Ag2In2Zr2Te3Se3 (Pm, #6) was studied in DFT-LDA (remark: doubtful: it includes the strain energy of another functional's geometry), where its AgInZrTe3–AgInZrSe3 mixing energy (P21/m endmembers as reference) equals 34.35 meV per atom.